| formula | system | method | remark | result |
|---|---|---|---|---|
| gaseous HfCl3⁻ | singlet, anion of: hafnium trichloride | ωB97X-D3(BJ) | - | ZPE correction 0.072 eV |
| silylation channel of the gas-phase Ga(CH3)3 + SiH4 reaction leading to Ga(SiH3)(CH3)2 + CH4 | - | CCSD(T)//ωB97X-D3(BJ) | not checked against measurements; its basis overbinds saddles with such heavy atoms, so the barrier is probably too low | ΔH‡(298 K) relative to separated reactants on the singlet surface 144.8 kJ mol⁻¹ |
| bare α-quartz SiO2(0001), closed by siloxane bridges | band of the Hf-O stretch of O bonded to Hf and Si (mixed with the Si-O stretch of O bonded to Hf and Si; one mode per cell) at the reacting site after the step Hf(NEtMe)4 → Hf(NEtMe)3* + NEtMe*, 1.4 nm² cell | r2SCAN+rVV10 | not checked against measurements; the product may have lower forms | surface-normal component of the infrared intensity per cell 190 km/mol |
| reaction CH2FCH=CH2(g) + e⁻ → CHFCHCH2⁺(g) + H(g) + 2e⁻ | parent molecule: 3-fluoropropene | ωB97M-V//ωB97X-D3(BJ) | - | thermodynamic threshold energy at 0 K 11.32 eV |